Calculated properties

crystal, space group, functional, states at Fermi level with spin-orbit coupling [per eV per atom]
MoRh2Ir, "Ama2, #40", r²SCAN, 0.72
Bi2CuMnS5, "Cmc2_1, #36", r²SCAN, 0.26